First-principles data

Formula & Symmetry & Method & Enthalpy of formation [eV/atom] \\
\hline
HgZnSeTe & P3m1, no. 156 & PET-MAD-S 1.6 (machine-learned potential) & -0.45 \\